YScGaN3 [Imm2], at 10 GPa | GLLB-SC | computed energy band gap 2.5 eV